Calculated properties

Q: What does HSE06-D3(BJ)//r²SCAN+rVV10 give for the reaction SiCl2(g) + H* → SiHCl2* (insertion in a surface bond) at a surface Si atom on H-covered Si0.5Ge0.5(001) 2×1 surface, epitaxially strained by −2.0% to match Si (surface cell area 2.36 nm²) (remark: not checked against measurements; one random arrangement of the alloy)?
A: The Ea (relative to the adsorbed state) is 0.78 eV, the transition-state energy relative to the separated reactants is -0.18 eV, the Ea,rev is 2.00 eV and the overall barrier height, largest energy difference between any state and a later, higher one is 0.78 eV.

Q: What does HSE06-D3(BJ)//r²SCAN+rVV10 give for the reaction O-WF5* + AlHMe2 → O-WHF4* + AlMe2F (ligand swap with a co-reactant; following O-H* + WF6 → O-WF5* + HF; the grafted W is bonded to one O of the surface) on SiO2(101) surface (α-cristobalite) bearing 4.9 OH/nm² as single silanols (surface cell area 1.63 nm²) (remark: not checked against measurements)?
A: The Ea (relative to the adsorbed state) is 0.67 eV, the transition-state energy relative to the separated reactants is -0.76 eV, the reverse activation barrier measured from the adsorbed final state is 1.17 eV and the overall reaction barrier, maximum energy rise from any state to a subsequent state, including product desorption is 1.52 eV.

Q: What does HSE06-D3(BJ)//r²SCAN+rVV10 with a CCSD(T) cluster correction give for the etch step (*Si)(*SiH)SiF2 + HCl(g) → (*Si)SiClF2 + *SiH2 (HCl breaking the Si-Si chain bond; once the site has reacted with 1 HF) on H-terminated Si(110) (one H per surface Si atom) (1.25 nm² supercell) (remark: r2SCAN+rVV10 missed its lab check on barriers)?
A: The forward barrier from the adsorbed state is 1.69 eV, the transition-state energy relative to the separated reactants is 1.49 eV and the Ea,rev is 1.43 eV.

Q: What does rev-vdW-DF2//r²SCAN+rVV10 give for the reaction N-H* + Sn(NMe2)4 → N-Sn(NMe2)3* + HNMe2 (first ligand exchange) on β-Si3N4 (0001) surface with NH2 and NH densities of 6.0 and 6.0 nm⁻², respectively (surface cell area 1.50 nm²) (remark: r2SCAN+rVV10 missed its lab check on barriers; a higher saddle may lie on the way)?
A: The Ea (relative to the adsorbed state) is 1.05 eV, the transition-state energy relative to the separated reactants is 0.26 eV and the reverse activation barrier measured from the adsorbed final state is 0.35 eV.

Q: What does r²SCAN+rVV10 give for the reaction GaH(g) + NH2* → NH(GaH2)* (insertion in a surface bond) at a surface Ga atom on H-precovered GaN(0001), reaction site excepted (fractional H surface coverage 0.75, Ga-H at a neighbouring site, slab supercell with 1.05 nm² surface area per side) (remark: not checked against measurements; the surface rearranged as it relaxed)?
A: The Ea (relative to the adsorbed state) is 2.63 eV, the transition-state energy relative to the separated reactants is -0.50 eV and the Ea,rev is 1.77 eV.

Task: estimate the r²SCAN+rVV10 result for the reaction SiH4(g) → SiH3* + H* (dissociative adsorption) at the two atoms of one dimer (bare Ge and bare Ge) on clean Ge(001)-2×1 (2.56 nm² cell) (remark: this method missed its lab check on barriers).
Answer: Ea (relative to the adsorbed state) 0.57 eV, transition-state energy relative to the separated reactants 0.20 eV, Ea,rev 1.74 eV and overall barrier height, largest energy difference between any state and a later, higher one 0.57 eV